DFT results

compound & space group & functional & result \\
\hline
Cu$_5$Ca & P6/mmm, #191 & r²SCAN & flat-surface absorptance averaged over the solar spectrum 27 %; plasmonic FOM (−Re ε/Im ε) at 800 nm 1.72; reflectivity at 800 nm 83 %; daylight transmittance at a film thickness of 10 nm 37 %; polarization-dependent reflectance difference (800 nm) 16 points; intermediate principal plasma energy normalized to the largest 0.68 \\
NbZrCaN$_3$ & P3m1, #156 & r²SCAN & average volume per atom 12.2 A^3/atom \\
Rh$_5$Ba$_2$B$_4$ & Fmmm, #69 & time-dependent LDA & position of the main maximum of −Im(1/ε) in TD-DFT 26.7 eV \\
AlSc$_3$N & Pm$\bar{3}$m, #221 & phonons alone in PBEsol, at 300 K & electron λ$_{mfp}$(300 K) 9.9 nm \\
IrLaP & I4$_1$md, #109 & r²SCAN & ΔE$_f$ -1.32 eV atom⁻¹ \\
Cd$_9$Te$_8$Cl$_2$ & C2, #5 & r2SCAN+rVV10, averaged at 300 K & ⟨m$_h$*⟩ 1.64 m_e \\
NiGe$_3$F$_6$ & P3m1, #156 & r2SCAN+U & crystal density 3.08 g cm⁻³; decomposition energy (negative if stable) 260 meV atom⁻¹ \\
Pt$_2$NiZr & Cmcm, #63 & r²SCAN & ΔE$_f$ -0.92 eV atom⁻¹ \\
CdAlCl4 & P-1 & HSE06+D3 & calculated band gap 3.83 eV \\
MgYNaSb$_2$ & P3m1, #156 & r2SCAN+rVV10 & average volume per atom 28.2 A^3/atom \\
kagome potassium vanadium antimonide & - & r2SCAN+rVV10 & ΔE$_f$ -0.30 eV atom⁻¹ \\
TaInK$_2$Se$_4$ & I$\bar{4}$2m, #121 & HSE06 & calculated minimum direct band gap 2.41 eV \\
K2LaNb5O15 & P4/mbm & the static χ⁽²⁾, static, by perturbation theory & max. static d$_{eff}$ (all polarizations parallel) 0.00 pm/V; powder-averaged static SHG coefficient 0.00 pm/V \\
AlSrSi$_2$ & P$\bar{3}$m1, #164 & PBEsol & ρ(300 K) for 8 nm × 8 nm wire 61.4 uOhm cm \\
W$_2$TaNaS$_6$ & P$\bar{6}$2m, #189 & r²SCAN & ΔE$_f$ -1.14 eV atom⁻¹ \\
TiSiSe$_4$ & C2/m, #12 & r2SCAN+rVV10 & ΔE$_f$ -0.85 eV atom⁻¹ \\
WNbO$_2$Cl$_4$ & C2/m, #12 & r2SCAN+rVV10 & plasma frequency ratio (largest/intermediate) 14.3 \\
Bi$_2$LaTe & Cmcm, #63 & r2SCAN+rVV10 & crystal density 8.46 g cm⁻³; decomposition energy (negative if stable) 144 meV atom⁻¹; atomization energy per atom 3.89 eV atom⁻¹; DOS at the Fermi level 0.33 per eV per atom \\
MgK$_2$H$_4$ & I4/mmm, #139 & r²SCAN & ε$_{elec}$ from r2SCAN 2.96 \\
tin(II) monofluorophosphate (SnPO$_3$F) & P2$_1$/c, #14 & r2SCAN+rVV10 & maximum phonon frequency ω$_{max}$ at the Gamma point (no NAC) 1187 cm^-1; Raman shift of the strongest line from 120 to 400 cm⁻¹ 247 cm^-1; dS/dΩ of the strongest Raman line within 120–400 cm⁻¹ 109.6 10⁻⁹ per cm and steradian; total Raman scattering efficiency in the 120–400 cm⁻¹ range (excluding LO modes) 187.9 10⁻⁹ per cm and steradian; fraction of the full spectrum's integrated Raman intensity due to the strongest line from 120 to 400 cm⁻¹ 27 % \\
ZrPdRa$_2$O$_6$ & R3m, #160 & r²SCAN & net magnetic moment μ 0.00 Bohr magnetons per atom \\
Ba3GeN & Pnma & r²SCAN & net magnetic moment μ 0.19 Bohr magnetons per atom \\
Hg$_6$PF$_9$Te$_4$ & I4/m, #87 & an independent-particle absorption spectrum (r2SCAN, shifted to HSE06's gap) & birefringence Δn at 589 nm 0.030; real refractive index (589 nm) 2.41; calculated optical absorption edge minus bandgap 0.40 eV \\
Ti$_2$CF$_2$ & R$\bar{3}$m, #166 & r2SCAN+rVV10 & hyperbolic bandwidth 0.00 eV; C* 7; L* value 67; a* value -7; yellowness (b*) 3; flat-surface absorptance averaged over the solar spectrum 64 % \\